First-principles data

According to r2SCAN, a-GeO2–TiO2 (50 mol% GeO2, 50 mol% TiO2) (remark: a learned potential made the glass) has an ε_s of 12.7. According to r2SCAN, a-Ta2O5–Al2O3 (65 mol% Ta2O5, 35 mol% Al2O3) (remark: a learned potential made the glass) has an ε_s of 15.0. According to r2SCAN, a-Si61N25C14 (ρ = 2.700 g/cm³) (remark: a learned potential made the glass) has an ε_s of 12.7. According to r2SCAN, amorphous Zr50Si44Hf6 oxide (remark: a learned potential made the glass) has an ε_s of 12.3. At the r2SCAN level, a-Ta2O5–TiO2 (53.8 mol% Ta2O5, 46.2 mol% TiO2) (remark: a learned potential made the glass) shows an ε_s of 22.8. According to r2SCAN, amorphous Si19Ge15Se54S12 (remark: a learned potential made the glass) has an ε_s of 6.80. At the r2SCAN level, a-ZrO2–Al2O3–HfO2–SiO2 (37.4 mol% ZrO2, 17 mol% Al2O3, 29.2 mol% HfO2, 16.4 mol% SiO2) (remark: a learned potential made the glass) shows an ε_s of 13.4.